First-principles data

rhombohedral AlN$_{2}$W in R$\bar{3}$m; PBEsol; density of electronic states g(E) within roughly 0.2 eV on either side of the Fermi level 0.246 states/eV per atom; Fermi-surface average of v$_{F}$ 6.876 10⁵ m/s
Ge2SbGaTe5 in P3m1, -0.75% biaxial strain in the (0001) plane; LDA+SOC; density of electronic states g(E) within roughly 0.2 eV on either side of the Fermi level 0.350 states/eV per atom
PbSb in P4/mmm; r2SCAN (remark: doubtful); density of electronic states g(E) within roughly 0.2 eV on either side of the Fermi level 0.601 states/eV per atom; Fermi-surface average of v$_{F}$ 11.36 10⁵ m/s
tetragonal ordered Hf$_{0.5}$Zr$_{0.5}$N in P4/mmm, uniaxial strain ε = -2% along [100]; r2SCAN; density of electronic states g(E) within roughly 0.2 eV on either side of the Fermi level 0.296 states/eV per atom; Fermi-surface average of v$_{F}$ 10.42 10⁵ m/s; strain energy per atom 5.475 meV/atom; σ (uniaxial, tension positive) -7.593 GPa
tetragonal Bi$_{6}$NaY in P4/mmm, at 3 GPa; RPBE; density of electronic states g(E) within roughly 0.2 eV on either side of the Fermi level 0.458 states/eV per atom
orthorhombic Co$_{5}$RuTaTi in Pmm2, (100) biaxial strain, ε = +2%; WC; density of electronic states g(E) within roughly 0.2 eV on either side of the Fermi level 1.175 states/eV per atom
orthorhombic CoRhRuTa in Pmmm, uniaxial strain ε = +1.5% along [010]; r2SCAN; density of electronic states g(E) within roughly 0.2 eV on either side of the Fermi level 0.814 states/eV per atom; Fermi-surface average of v$_{F}$ 4.026 10⁵ m/s
LuIn2Si in P4/mmm; revTPSS (remark: doubtful); density of electronic states g(E) within roughly 0.2 eV on either side of the Fermi level 0.370 states/eV per atom
tetragonal C$_{2}$Co$_{3}$Mg$_{2}$Ni$_{3}$ in P$\bar{4}$m2; LDA; density of electronic states g(E) within roughly 0.2 eV on either side of the Fermi level 0.560 states/eV per atom
monoclinic ordered PbSi$_{0.5}$Ge$_{1.5}$ in Cm, uniaxially strained by +3.6% along [001], zero transverse strain; PBEsol; density of electronic states g(E) within roughly 0.2 eV on either side of the Fermi level 0.124 states/eV per atom; strain energy per atom 7.851 meV/atom; σ (uniaxial, tension positive) 2.543 GPa
trigonal FNa$_{2}$ in P$\bar{3}$m1; PBE+SOC; density of electronic states g(E) within roughly 0.2 eV on either side of the Fermi level 0.152 states/eV per atom; Fermi-surface average of v$_{F}$ 8.513 10⁵ m/s
tetragonal Co$_{6}$TaTi in P4/mmm; WC; density of electronic states g(E) within roughly 0.2 eV on either side of the Fermi level 0.992 states/eV per atom
cubic Ca$_{2}$InLi in Fm$\bar{3}$m; PBEsol; density of electronic states g(E) within roughly 0.2 eV on either side of the Fermi level 0.542 states/eV per atom; Fermi-surface average of v$_{F}$ 3.489 10⁵ m/s; polycrystalline shear modulus in the Voigt-Reuss-Hill approximation 21.32 GPa; VRH Young's modulus 51.76 GPa; second-order elastic constant C$_{11}$ 45.92 GPa; second-order elastic constant C$_{12}$ 22.33 GPa
trigonal NbPtS$_{2}$Se$_{2}$ in P3m1; GFN1-xTB (tight binding) (remark: doubtful: it relaxed to a cell whose proportions differ from the given one's by over 8%); density of electronic states g(E) within roughly 0.2 eV on either side of the Fermi level 1.393 states/eV per atom
orthorhombic ordered Nb$_{0.5}$Ta$_{0.5}$VSi$_{2}$ in Pmmm, at 8 GPa; PBEsol; density of electronic states g(E) within roughly 0.2 eV on either side of the Fermi level 0.580 states/eV per atom
fluorite-type LuH2 in Fm-3m; PBEsol; density of electronic states g(E) within roughly 0.2 eV on either side of the Fermi level 0.192 states/eV per atom; Fermi-surface average of v$_{F}$ 7.194 10⁵ m/s; direction-averaged Drude plasma frequency 5.124 eV; product of resistivity and electron mean free path, averaged over directions 13.77 10⁻¹⁶ Ω m²